compound; symmetry; system; functional; result
AlBN2; P3m1; +4.5% shear strain between [11-20] and [1-100]; GGA-PBEsol; "energy relative to the unstrained cell 6.930 meV/atom; shear stress 5.857 GPa"
AlIn3P3Sb; Pm; -1.2% uniaxial strain along [100]; PET-MAD-S 1.6 (machine-learned potential); "energy relative to the unstrained cell 0.616 meV/atom; uniaxial stress, positive in tension -0.623 GPa"